Crystal  Theory  Segregation energy per defect [eV]  Excess volume [Å]  Specific resistance [fΩ m²]
Σ13(510) grain boundary in Cu with a vacancy at the loose site and substitutional S at the tight site  r2SCAN (relaxing)  -0.44  1.10  0.5271